First-principles data

rhombohedral ordered In0.5Al0.5BN2 [R3m, #160] by LDA => hole mass (harmonic mean over directions) 0.851 m_e
monoclinic ordered Si0.5Ge0.5 [Cm, #8], -0.8% uniaxial strain along [010] by GFN1-xTB (tight binding) (remark: doubtful: the gap is so narrow that the bands may be inverted) => hole mass (harmonic mean over directions) 0.176 m_e
trigonal ordered In0.5Al0.5Sb [P3m1, #156] by GGA-PBEsol => hole mass (harmonic mean over directions) 0.084 m_e
rhombohedral Sc4Al3N7 [R-3m, #166] by r²SCAN => hole mass (harmonic mean over directions) 0.452 m_e
α-V2O5 [Pmmn, #59], +1% biaxial strain in the (100) plane, other dimensions held by GGA-PBE => hole mass (harmonic mean over directions) 3.579 m_e, energy relative to the unstrained cell 1.074 meV/atom, mean in-plane stress, positive in tension 1.208 GPa
monoclinic MgHgZnTe3 [Cm, #8] by GGA-PBEsol => hole mass (harmonic mean over directions) 0.172 m_e
tetragonal ordered BaTi0.5Zr0.5O3 [P4/mmm, #123], +1% uniaxial strain along [100] by LAK => hole mass (harmonic mean over directions) 1.389 m_e
orthorhombic ZrTeO5 [Amm2, #38] by GGA-PBEsol (remark: doubtful: the gap is so narrow that the bands may be inverted) => hole mass (harmonic mean over directions) 2.866 m_e